First-principles data

[DD-RSH-CAM] beta-Si3N4, Cd-for-Si substitution (remark: this charge state isn't settled): nearest-neighbor Cd-N distance (charge state +2) = 2.07 Å, displacement of Cd from the lattice site in charge state +2 = 1.82 Å, nearest-neighbor Cd-N distance (charge state -1) = 2.05 Å, displacement of Cd from the lattice site in charge state -1 = 0.15 Å, nearest-neighbor Cd-N distance (charge state -2) = 2.06 Å, displacement of Cd from the lattice site in charge state -2 = 0.10 Å